{"formula": "YScIn2N4", "sg": "Fmmm", "case": "-1.5% uniaxial strain along [010]", "xc": "PBE", "d_max from N to its first coordination shell [angstrom]": 2.440, "strain averaged over the two transverse directions [%]": 0.441}
{"formula": "Ta3Al3N8", "sg": "Pm", "case": "-0.75% biaxial strain in the (001) plane", "xc": "PBEsol", "d_max from N to its first coordination shell [angstrom]": 2.170, "perpendicular strain ε⊥ along the (001) normal [%]": 0.730}
{"formula": "Mo3WN2", "sg": "C2/m", "case": "+1% biaxial strain in the (010) plane", "xc": "r2SCAN", "d_max from N to its first coordination shell [angstrom]": 2.152, "perpendicular strain ε⊥ along the (010) normal [%]": -0.593}
{"formula": "Hf5Nb3N8", "sg": "P2/m", "case": "-1.5% uniaxial strain along [100]", "xc": "PBE", "d_max from N to its first coordination shell [angstrom]": 2.347, "strain averaged over the two transverse directions [%]": 0.437}
{"formula": "GaIn5N6", "sg": "Pmm2", "case": "+3% biaxial strain in the (001) plane", "xc": "PBE", "d_max from N to its first coordination shell [angstrom]": 2.217, "perpendicular strain ε⊥ along the (001) normal [%]": -3.939}
{"formula": "LaY3N4", "sg": "Cmmm", "case": "-1% biaxial strain in the (001) plane", "xc": "PBEsol", "d_max from N to its first coordination shell [angstrom]": 2.528, "perpendicular strain ε⊥ along the (001) normal [%]": 0.610}
{"formula": "NbTaHfN3", "sg": "Imm2", "xc": "PBE", "d_max from N to its first coordination shell [angstrom]": 2.378}
{"formula": "TiZrHf2N4", "sg": "P2/m", "case": "+2% biaxial strain in the (001) plane", "xc": "PBE", "d_max from N to its first coordination shell [angstrom]": 2.294, "perpendicular strain ε⊥ along the (001) normal [%]": -1.522}
{"formula": "AlIn6BN2P6", "sg": "Imm2", "case": "+2.25% uniaxial strain along [010]", "xc": "PBE", "d_max from N to its first coordination shell [angstrom]": 2.254, "strain averaged over the two transverse directions [%]": -0.630}
{"formula": "HfZr6TiN8", "sg": "P2/m", "case": "-3% uniaxial strain along [010]", "xc": "r2SCAN", "d_max from N to its first coordination shell [angstrom]": 2.333, "strain averaged over the two transverse directions [%]": 0.800}
{"formula": "BN", "sg": "Fmm2", "case": "-3% uniaxial strain along [010]", "xc": "rev-vdW-DF2", "d_max from N to its first coordination shell [angstrom]": 1.450, "strain averaged over the two transverse directions [%]": -0.004}
{"formula": "MgSnGe2N4", "sg": "Cm", "case": "+1.2% biaxial strain in the (001) plane", "xc": "PBEsol", "d_max from N to its first coordination shell [angstrom]": 2.064, "perpendicular strain ε⊥ along the (001) normal [%]": -0.708}
{"formula": "AlGa3N4", "sg": "Pmc21", "case": "+1.5% uniaxial strain along [100]", "xc": "PBE", "d_max from N to its first coordination shell [angstrom]": 1.991, "strain averaged over the two transverse directions [%]": -0.352}
{"formula": "orthorhombic ZnSiN2", "sg": "Pna21", "case": "+1% uniaxial strain along [100]", "xc": "r2SCAN", "d_max from N to its first coordination shell [angstrom]": 1.755, "strain averaged over the two transverse directions [%]": -0.238}
{"formula": "WVN2", "sg": "Imm2", "xc": "r2SCAN", "d_max from N to its first coordination shell [angstrom]": 2.135}
{"formula": "HfZrN2", "sg": "C2/m", "case": "-1.5% uniaxial strain along [001]", "xc": "PBE", "d_max from N to its first coordination shell [angstrom]": 2.305, "strain averaged over the two transverse directions [%]": 0.327}